Computed values

Ba2CuUO6 in I4/mmm by r²SCAN+U => formation energy -2.83 eV/atom
Zn3CoScO6 in R3m by r²SCAN+U => formation energy -2.05 eV/atom
orthorhombic LuPd2Th in Amm2, no. 38 by DFT (PBE) => volume 23.1 Å³/atom
monoclinic CrO8V7 in C2/m, no. 12 by r²SCAN+U => formation energy -2.07 eV/atom